Computed values

compound & system & method & remark & ionization potential (IP) [eV] \\
\hline
SbS₂ & Bi replacing S (BiS) (next to 1 Sb) in a sheet, 1 of 20 replaced & LDA & doubtful: the cells may differ in a second way, such as a distortion that only some of them made, so their differences needn't come from the stated change & 4.9 \\